crystal & symmetry & case & functional & remark & surface formation energy [J m⁻²] \\
\hline
BeHgZnTe3 & Cm & (010) surface, 4.3 Å film & PW91 & doubtful: it includes the strain energy of another functional's geometry & 0.16 \\